Task: estimate the r2SCAN-D4/SMD//B3LYP-D4 result for Si–O bond breaking by H2O in aqueous solution for Si(C6H5)(OH)2–OSiH3, a cluster model of a low-k dielectric film or silane monolayer (3 further explicit waters, in pure water, an alternative to the lowest path found, associative path) (remark: this method missed its lab check).
Answer: Gibbs energy barrier at 25 °C (largest rise from the reactants or any minimum reached first) 76.3 kJ/mol

Q: What does LC-ωPBE-D3(BJ)/SMD//B3LYP-D4 give for the aqueous cleavage of the Si-O bond of SiF-O at a corner of the cube Si8O12, whose other corners bear H (a cluster model of SiO2) by water (3 further explicit waters, in pure water, associative path) (remark: this method missed its lab check)?
A: The Gibbs energy barrier at 25 °C (largest rise from the reactants or any minimum reached first) is 63.2 kJ/mol and the log10 of the Eyring rate per bond in s⁻¹ (25 °C, in pure water) is 1.7.

Q: What does ωB97M-V/SMD//B3LYP-D4 give for the Sc–O cleavage reaction Sc(OH)2(H2O)–OSi(OH)3 + H2O2 in water (scandium silicate cluster model, O–O bond unbroken) (3 further explicit waters, etchant at 1 mol/L, a path on which the metal first binds the new group) (remark: this method missed its lab check; the metal has fewer neighbors than in many solids, so may react far more easily than its film; the metal may hold too few waters; ωB97M-V's barriers on metals are below measured ones; forms with a further bridge, which can be much lower, were left out)?
A: The Gibbs energy barrier at 25 °C (largest rise from the reactants or any minimum reached first, even off the path) is 49.5 kJ/mol and the log10 of the Eyring rate per bond in s⁻¹ (25 °C, 1 mol/L of etchant) is 4.1.

Task: estimate the r2SCAN-D4/SMD//B3LYP-D4 result for the aqueous cleavage of the Si-B bond of SiH2(OH)-BH3⁻ (a cluster model of boron-doped silicon) by HF2⁻ with NH4⁺ (3 further explicit waters, etchant at 1 mol/L, its parts already together, direct path with no adduct) (remark: this method missed its lab check).
Answer: Gibbs energy barrier at 25 °C (largest rise from the reactants or any minimum reached first) 74.5 kJ/mol and log10 of the Eyring rate per bond in s⁻¹ (25 °C, 1 mol/L of preassociated etchant) -0.3

Task: estimate the ωB97M-V/C-PCM//B3LYP-D4 result for the oxidation of the Cd–S bond in the CdS cluster model Cd(OH)(H2O)2-SH by Br2 in aqueous solution (3 further explicit waters, etchant at 1 mol/L, multistep oxidation) (remark: this method missed its lab check; the metal has fewer neighbors than in many solids, so may react far more easily than its film; the metal may hold too few waters; ωB97M-V's barriers on metals are below measured ones).
Answer: Gibbs energy barrier at 25 °C (largest rise from the reactants or any minimum reached first) 35.6 kJ/mol and log10 of the Eyring rate per bond in s⁻¹ (25 °C, 1 mol/L of etchant) 6.5

Task: estimate the PBE0-D3(BJ)/SMD//B3LYP-D4 result for the cleavage of the Ge–O bond by HF in water for the Ge(OH)F2-OSiH3 cluster model of oxidized SiGe (3 further explicit waters, etchant at 1 mol/L, an alternative to the lowest path found, associative path) (remark: this method missed its lab check).
Answer: Gibbs energy barrier at 25 °C (largest rise from the reactants or any minimum reached first) 43.7 kJ/mol

Q: What does ωB97M-V/SMD//B3LYP-D4 give for HF-induced splitting of WO2(OH)-OWO2OH (WO3 model cluster) at its W–O bond under aqueous conditions (6 further explicit waters, etchant at 1 mol/L, a path on which the metal first binds the new group) (remark: this method missed its lab check; the metal has fewer neighbors than in many solids, so may react far more easily than its film; the metal may hold too few waters; ωB97M-V's barriers on metals are below measured ones; forms with a further bridge, which can be much lower, were left out)?
A: The Gibbs energy barrier at 25 °C (largest rise from the reactants or any minimum reached first) is 62.4 kJ/mol and the log10 of the Eyring rate per bond in s⁻¹ (25 °C, 1 mol/L of etchant) is 1.9.

Q: What does DLPNO-CCSD(T)/CBS//B3LYP-D4 plus ωB97M-V/SMD solvation give for Si-H scission in Si(CH3)3-H, a cluster model of hydrogen-rich SiC or SiCO, by HF2⁻ in water (3 further explicit waters, etchant at 1 mol/L, direct path with no adduct) (remark: this method missed its lab check)?
A: The Gibbs energy barrier at 25 °C (largest rise from the reactants or any minimum reached first) is 103.4 kJ/mol and the log10 of the Eyring rate per bond in s⁻¹ (25 °C, 1 mol/L of etchant) is -5.3.

Q: What does LC-ωPBE-D3(BJ)/SMD//B3LYP-D4 give for Si–N bond scission by NH4⁺/HF2⁻ in water for the Si(NHSiH3)2(NH2)-NHSiH3 cluster model of silicon nitride (3 further explicit waters, etchant at 1 mol/L, its parts already together, associative path) (remark: this method missed its lab check; probably overstates the barrier, as another protonated group would leave first; ωB97M-V's Si-N barriers are far below those from measured etch rates)?
A: The Gibbs energy barrier at 25 °C (largest rise from the reactants or any minimum reached first) is 44.4 kJ/mol and the log10 of the Eyring rate per bond in s⁻¹ (25 °C, 1 mol/L of preassociated etchant) is 5.0.

Q: What does ωB97M-V/C-PCM//B3LYP-D4 give for the aqueous cleavage of the Si-N bond of Si(NHSiH3)2(OH)-NHSiH3 (a cluster model of silicon nitride) by HO2⁻ (keeping its O-O bond) (3 further explicit waters, etchant at 1 mol/L, associative path) (remark: this method missed its lab check; ωB97M-V's Si-N barriers are far below those from measured etch rates)?
A: The Gibbs energy barrier at 25 °C (largest rise from the reactants or any minimum reached first) is 59.2 kJ/mol and the log10 of the Eyring rate per bond in s⁻¹ (25 °C, 1 mol/L of etchant) is 2.4.

Q: What does ωB97M-V/SMD//B3LYP-D4 give for the aqueous cleavage of the Si-O bond of Si(OH)3-OC2H5 (a cluster model of deposited SiO2) by water (3 further explicit waters, in pure water, an alternative to the lowest path found, associative path) (remark: this method missed its lab check)?
A: The Gibbs energy barrier at 25 °C (largest rise from the reactants or any minimum reached first) is 94.0 kJ/mol.

Task: estimate the PBE0-D3(BJ)/SMD//B3LYP-D4 result for the aqueous cleavage of the Si-O bond of Si(OH)3-OH by acid hydrolysis with H3O⁺ (6 further explicit waters, etchant at 1 mol/L, associative path) (remark: this method missed its lab check; probably too high, as the hydronium must stay beside the bond).
Answer: Gibbs energy barrier at 25 °C (largest rise from the reactants or any minimum reached first) 64.0 kJ/mol and log10 of the Eyring rate per bond in s⁻¹ (25 °C, 1 mol/L of etchant) 1.6

Task: estimate the ωB97M-V/SMD//B3LYP-D4 result for W–O scission by 2 HF(aq) in the WO2(OH)-OWO2OH cluster representing WO3 (3 further explicit waters, etchant at 1 mol/L, its parts already together, a path on which the metal first binds the new group) (remark: this method missed its lab check; the metal has fewer neighbors than in many solids, so may react far more easily than its film; the metal may hold too few waters; ωB97M-V's barriers on metals are below measured ones; forms with a further bridge, which can be much lower, were left out).
Answer: Gibbs energy barrier at 25 °C (largest rise from the reactants or any minimum reached first) 55.3 kJ/mol and log10 of the Eyring rate per bond in s⁻¹ (25 °C, 1 mol/L of preassociated etchant) 3.1

Task: estimate the ωB97M-V/C-PCM//B3LYP-D4 result for H3PO4 attack on the Si-O bond of the cluster Si(OH)3-OCH3 representing deposited SiO2, aqueous phase (3 further explicit waters, etchant at 1 mol/L, associative path) (remark: this method missed its lab check).
Answer: Gibbs energy barrier at 25 °C (largest rise from the reactants or any minimum reached first) 63.4 kJ/mol and log10 of the Eyring rate per bond in s⁻¹ (25 °C, 1 mol/L of etchant) 1.7

Task: estimate the ωB97M-V/C-PCM//B3LYP-D4 result for the reaction SiF3-SiH2PH2 + HF2⁻ in water that cleaves the Si-Si bond (cluster model of P-doped silicon) (3 further explicit waters, etchant at 1 mol/L, an alternative to the lowest path found, associative path) (remark: this method missed its lab check; rough, as a constrained structure stands in for a saddle).
Answer: Gibbs energy barrier at 25 °C (largest rise from the reactants or any minimum reached first) 60.5 kJ/mol

Q: What does ωB97M-V/C-PCM//B3LYP-D4 give for the aqueous cleavage of the Si-O bond of Si(OH)F2-OSiH3 (a cluster model of SiO2) by water (no further explicit waters, etchant at 1 mol/L, associative path) (remark: this method missed its lab check)?
A: The Gibbs energy barrier at 25 °C (largest rise from the reactants or any minimum reached first) is 121.3 kJ/mol and the log10 of the Eyring rate per bond in s⁻¹ (25 °C, in pure water) is -8.5.

Q: What does PBE0-D3(BJ)/SMD//B3LYP-D4 give for the aqueous cleavage of the Si-O bond of Si(OH)3-OSi(CH3)3 (a cluster model of a silylated oxide or low-k film) by water (3 further explicit waters, in pure water, associative path) (remark: this method missed its lab check)?
A: The Gibbs energy barrier at 25 °C (largest rise from the reactants or any minimum reached first) is 93.9 kJ/mol and the log10 of the Eyring rate per bond in s⁻¹ (25 °C, in pure water) is -3.7.

Task: estimate the ωB97M-V/SMD//B3LYP-D4 result for the aqueous cleavage of the Si-O bond of SiF3-OSn(OH)3 (a cluster model of a silicate of Sn) by F⁻ (3 further explicit waters, etchant at 1 mol/L, associative path) (remark: this method missed its lab check; the metal has fewer neighbors than in many solids, so may react far more easily than its film; the metal may hold too few waters; forms with a further bridge, which can be much lower, were left out).
Answer: Gibbs energy barrier at 25 °C (largest rise from the reactants or any minimum reached first) 30.4 kJ/mol and log10 of the Eyring rate per bond in s⁻¹ (25 °C, 1 mol/L of etchant) 7.5

Q: What does r2SCAN-D4/SMD//B3LYP-D4 give for Si–N bond scission by N(CH3)4⁺/OH⁻ in water for the Si(NH2)F2-N(SiH3)2 cluster model of silicon nitride (3 further explicit waters, etchant at 1 mol/L, its parts already together, an alternative to the lowest path found, associative path) (remark: this method missed its lab check; ωB97M-V's Si-N barriers are far below those from measured etch rates)?
A: The Gibbs energy barrier at 25 °C (largest rise from the reactants or any minimum reached first) is 59.0 kJ/mol.

Q: What does ωB97M-V/C-PCM//B3LYP-D4 give for the aqueous cleavage of the Sn-O bond of Sn(OH)3-OIn(OH)2(H2O) (a cluster model of an oxide of In, Ga, Zn or Sn, such as IGZO or ITO) by acid hydrolysis with H3O⁺ (3 further explicit waters, etchant at 1 mol/L, hydrolysis) (remark: this method missed its lab check; the metal has fewer neighbors than in many solids, so may react far more easily than its film; the metal may hold too few waters; ωB97M-V's barriers on metals are below measured ones; forms with a further bridge, which can be much lower, were left out)?
A: The Gibbs energy barrier at 25 °C (largest rise from the reactants or any minimum reached first) is 53.6 kJ/mol and the log10 of the Eyring rate per bond in s⁻¹ (25 °C, 1 mol/L of etchant) is 3.4.

Task: estimate the PBE0-D3(BJ)/SMD//B3LYP-D4 result for oxidative attack of aqueous ClO⁻ on the Si–H bond of SiF3-H (3 further explicit waters, etchant at 1 mol/L, an alternative to the lowest path found, multistep oxidation) (remark: this method missed its lab check; rough, as a constrained structure stands in for a saddle; only the oxidant's O transfer was searched, and its Cl transfer may be much faster).
Answer: Gibbs energy barrier at 25 °C (largest rise from the reactants or any minimum reached first) 42.9 kJ/mol

Task: estimate the ωB97M-V/C-PCM//B3LYP-D4 result for the B(NH2)2–NHB(NH2)2 cluster model of boron nitride with its B–N bond cleaved by H3PO4 in aqueous solution (3 further explicit waters, etchant at 1 mol/L, associative path) (remark: this method missed its lab check; probably overstates the barrier, as another protonated group would leave first).
Answer: Gibbs energy barrier at 25 °C (largest rise from the reactants or any minimum reached first) 31.8 kJ/mol and log10 of the Eyring rate per bond in s⁻¹ (25 °C, 1 mol/L of etchant) 7.2

Task: estimate the r2SCAN-D4/SMD//B3LYP-D4 result for HF-induced splitting of TaO(OH)2-OTaO(OH)2 (Ta2O5 model cluster) at its Ta–O bond under aqueous conditions (no further explicit waters, etchant at 1 mol/L, a path on which the metal first binds the new group) (remark: this method missed its lab check; the metal has fewer neighbors than in many solids, so may react far more easily than its film; the metal may hold too few waters; ωB97M-V's barriers on metals are below measured ones; forms with a further bridge, which can be much lower, were left out).
Answer: Gibbs energy barrier at 25 °C (largest rise from the reactants or any minimum reached first) 67.4 kJ/mol and log10 of the Eyring rate per bond in s⁻¹ (25 °C, 1 mol/L of etchant) 1.0

Task: estimate the LC-ωPBE-D3(BJ)/SMD//B3LYP-D4 result for Ga–O bond cleavage in Ga(OH)2(H2O)-OGa(OH)2(H2O) (a cluster model of Ga2O3) by F⁻ in aqueous solution (3 further explicit waters, etchant at 1 mol/L, a path on which the metal first binds the new group) (remark: this method missed its lab check; the metal has fewer neighbors than in many solids, so may react far more easily than its film; the metal may hold too few waters; ωB97M-V's barriers on metals are below measured ones; forms with a further bridge, which can be much lower, were left out).
Answer: Gibbs energy barrier at 25 °C (largest rise from the reactants or any minimum reached first) 32.6 kJ/mol and log10 of the Eyring rate per bond in s⁻¹ (25 °C, 1 mol/L of etchant) 7.1